{"compound": "Li2AuCuCd4", "space_group": "R3m", "method": "PET-OMAD-S (machine-learned potential)", "lowest optical phonon frequency at Γ (imaginary shown as negative) [cm^-1]": 44.33}
{"compound": "ordered Hf0.5Zr0.5O2", "space_group": "P-4m2", "system": "+6.75% [001]/[110] shear strain", "method": "PBEsol", "lowest optical phonon frequency at Γ (imaginary shown as negative) [cm^-1]": 110.7, "average electronic part of the relative permittivity": 5.327, "polarization-averaged long-wavelength refractive index": 2.308}
{"compound": "cubic titanium(IV) sulfide", "system": "(001)-plane biaxial strain: +2.25%", "method": "PET-OMAD-S+D3(BJ) (machine-learned potential)", "lowest optical phonon frequency at Γ (imaginary shown as negative) [cm^-1]": 116.8}
{"compound": "In2GaAlS6", "space_group": "P-6m2", "method": "r2SCAN", "lowest optical phonon frequency at Γ (imaginary shown as negative) [cm^-1]": -110.4}
{"compound": "alpha-PbO", "space_group": "P4/nmm", "method": "r2SCAN+rVV10", "lowest optical phonon frequency at Γ (imaginary shown as negative) [cm^-1]": 86.00}
{"compound": "CuAlTi2O6", "space_group": "R3", "system": "ε_[1-100] = -2%, uniaxial", "method": "PBE", "lowest optical phonon frequency at Γ (imaginary shown as negative) [cm^-1]": 73.85}
{"compound": "ilmenite-type LN", "system": "at a pressure of 12 GPa", "method": "WC", "lowest optical phonon frequency at Γ (imaginary shown as negative) [cm^-1]": 177.2}
{"compound": "WNb3O8", "space_group": "Pmmm", "method": "PET-OMat-S (machine-learned potential)", "lowest optical phonon frequency at Γ (imaginary shown as negative) [cm^-1]": 55.03}